Calculated properties

| formula | space group | system | method | remark | result |
|---|---|---|---|---|---|
| amorphous phase of InGaZnO₄ (270 K/ps quench) | - | O atom (bonded to 2 In, 1 Ga and 1 Zn; 3.07 Å from the defect) at an O vacancy (charge +2; the missing O was bonded to 1 In and 2 Ga; nearest metals Ga at 2.0 Å, In at 2.1 Å, In at 2.8 Å, Ga at 3.0 Å and Ga at 3.1 Å) | LAK on r²SCAN geometries | such values missed their lab check; a learned potential made the glass | ¹⁷O quadrupole coupling constant (C_Q) 3.71 MHz |
| alpha-Al₂O₃ | R3̄c | Ca substituting for Al paired with C substituting for Al (Ca_Al–C_Al), charge -1, spin 1/2, about C1 symmetry, nucleus: O with 1 C at 1.34 Å, 2 Al at 1.89 to 2.10 Å and 1 Ca at 2.11 Å, 1.34 Å from the atom with the most spin | PBEsol on HSE06 geometries | - | isotropic hyperfine interaction with the oxygen-17 nucleus -38.3 MHz; uniaxial hyperfine constant b of the oxygen-17 nucleus (A∥ = a + 2b) -13.7 MHz; ¹⁷O quadrupole coupling constant -8.29 MHz; Voronoi spin population of the atom 0.077 electrons |
| freestanding (011)-oriented ZrO₂ thin film 8 cation layers thick, cut from the ferroelectric orthorhombic Pca2_1 phase | - | polar along c, each face carrying 3 × 2 F in place of 3 O per 38 Å² | r²SCAN on r²SCAN+rVV10 geometries | not checked against measurements | vacuum level step across the film (positive-polarization side minus negative-polarization side) -0.36 eV |
| the product complex of the gas-phase ligand exchange Ti(CH3)3Cl + Al(CH3)3 → Ti(CH3)4 + Al(CH3)2Cl | - | singlet | ωB97X-D3(BJ) | - | Al–Cl separation for the bond created by the reaction 2.30 Å; Al-Cl MBO (bond formed on reaction) 0.55 |